DFT results

Rh7Ni5 (Pmm2) / HSE12s / net spin moment: 0.77 μB/atom
Cr2PdTe6 (P-31m), -0.5% uniaxial strain along [11-20] / rev-vdW-DF2 / net spin moment: 0.56 μB/atom
LuVPO (Pmma), -1% biaxial strain in the (100) plane / HSE / net spin moment: 0.00 μB/atom
Zn2Fe3Ge (R-3m), spins parallel / r²SCAN / net spin moment: 1.13 μB/atom
corundum-type V2O3 (R-3c), -1% biaxial strain in the (11-20) plane / GGA-PBEsol / net spin moment: 0.43 μB/atom
BaGdO6I (P312) / PBEsol+SOC / net spin moment: 0.77 μB/atom
Ti4S3SeTe4 (P3m1), on the lattice of Mo4S3SeTe4 / HSE / net spin moment: 0.23 μB/atom
VCdI4 (C2/m) / revTPSS / net spin moment: 0.50 μB/atom
Sc3FeO6 (R-3) / PBEsol+SOC (remark: not the ground state) / net spin moment: 0.37 μB/atom
Mn3Ga (Pm-3m) / GGA-PBEsol / net spin moment: 1.07 μB/atom; vs lab value: Mn3Ga (D022, I4/mmm): saturation moment per atom = 0.26 μB
Sr2MnGa2O6 (R-3m), at 5 GPa / LDA / net spin moment: 0.27 μB/atom
Ti2ZrMoSe8 (C2/m) / r²SCAN / net spin moment: 0.18 μB/atom